Formula, Symmetry, Case, Method, Remark, Result
(010) orthorhombic Hg₅Se₃Te₂ surface, Imm2, slab thickness = 11.1 Å, optPBE-vdW, doubtful: it includes the strain energy of another functional's geometry, E_surf 0.29 J m⁻²
monoclinic Sr₂Sb₂O₂S₃, C2/m, "neutral Sb self-interstitial (Sbᵢ), simulation box of 27 atoms", r2SCAN, -, total magnetic moment per cell 1 μ_B; maximum site-projected spin moment 0.147 μ_B